{"compound": "zinc-blende boron nitride", "system": "Cu-for-B substitution, charge -1, spin 1/2, about Cs symmetry, nucleus: B with 4 N at 1.51 to 1.59 Å, 2.57 Å from the atom with the most spin, mean of 2 alike", "method": "DD-PBE0 on HSE06 geometries", "isotropic ¹¹B hyperfine coupling constant [MHz]": -2.43, "axial part b of the boron-11 hyperfine tensor (where A∥ = a + 2b) [MHz]": 1.01, "C_Q(¹¹B) [MHz]": -0.57, "net spin within the atom's Voronoi cell [electrons]": 0.002}